Simulation summary

Calculations on Mn2PtCu (F222) with HISS (remark: not the ground state) yield a magnetic moment of 2.30 μB/atom.
Calculations on the (010) surface of CoCrP2 (P21/m) (10.7 Å film) with MS-B86bl yield a magnetic moment of 0.35 μB/atom.
Calculations on the (100) surface of Ni₂MnW (I4/mmm) (7.1 Å thick film) with PBEsol yield a magnetic moment of 0.56 μB/atom.
With LDA (VWN), we obtain for Co2PdCuO (P4/mmm) a magnetic moment of 0.54 μB/atom.
With HSE06, we obtain for the (100) surface of InIr₂U₂ (P4/mbm) (7.6 Å thick film) a magnetic moment of 0.95 μB/atom.
Calculations on the (10-10) surface of Co₂CdF₆ (P-31m) (13.4 Å thick film) with HSE06 yield a magnetic moment of 0.67 μB/atom.
Calculations on Fe₄ScSi₂ (P4₂/mnm) with PBEsol yield a magnetic moment of 0.49 μB/atom.
With PBEsol, we obtain for the (010) surface of Mn₂SbVO₆ (P2₁/c) (5.4 Å thick film) (remark: not the ground state) a magnetic moment of 1.00 μB/atom.